| formula | space group | system | method | remark | result |
|---|---|---|---|---|---|
| TaNb3Ru4 | Cmmm | (010) surface, 12.0 Å film | DFT-PBE | - | workfunction 4.4 eV |
| CdHgS2 | R3m | (11-20) surface, 8.4 Å film | PET-OMat-S (machine-learned potential) | - | surface energy per unit area 0.2 J/m2 |
| orthorhombic ordered Hf<sub>0.5</sub>Ti<sub>0.5</sub>Si<sub>2</sub>(110) surface | F222, orthorhombic | 6.4 Å thick | RPBE | doubtful | workfunction 3.7 eV |
| orthorhombic TiRuO<sub>4</sub> | Cmmm, orthorhombic | - | r2SCAN+rVV10 | - | average DOS within approximately ±0.2 eV of the Fermi level 0.389 states/eV per atom; spin polarization near E<sub>F</sub> -89.58 %; maximum site-projected spin moment 1.140 μB |
| tetragonal NaGa<sub>4</sub> | I4/mmm, tetragonal | Zr<sub>Na</sub>, site fraction 1/5 | DFT-PBE | - | average DOS within approximately ±0.4 eV of the Fermi level 0.268 states/eV per atom |
| monoclinic Al<sub>4</sub>PSbAs<sub>2</sub> | Cm, monoclinic | - | PBE+D3 | - | average volume per atom 24 Å3/atom |
| rhombohedral MoSn<sub>3</sub>S<sub>8</sub> | R-3m, rhombohedral | Sb<sub>Sn</sub>, site fraction 1/6 | TPSS | - | average DOS within approximately ±0.4 eV of the Fermi level 0.416 states/eV per atom |
| orthorhombic PdSe<sub>2</sub> | - | - | optB88-vdW | - | average DOS within approximately ±0.4 eV of the Fermi level 0.597 states/eV per atom |
| trigonal Hf<sub>2</sub>ZrTa<sub>3</sub>N<sub>6</sub> | P3m1, trigonal | P<sub>N</sub> (site 6 of 6), site fraction 1/24 | DFT (r2SCAN) | - | average DOS within approximately ±0.4 eV of the Fermi level 0.284 states/eV per atom |
| trigonal SnSi<sub>2</sub>Ge<sub>3</sub> | P3m1, trigonal | - | DFT-PBEsol | without LO-TO splitting | highest Γ-point phonon frequency 392 1/cm |
| CdTeMoO6 | P-421m | sheet, 2 layers | r2SCAN+D3(BJ) | - | cleavage energy 0.6 J/m2 |
| trigonal HfZrTiN<sub>3</sub> | P3m1, trigonal | B<sub>N</sub> (next to 3 Hf and 3 Zr), site fraction 1/12 | SCAN | doubtful: it includes the strain energy of another functional's geometry | substitution energy E<sub>sub</sub> 2.6 eV |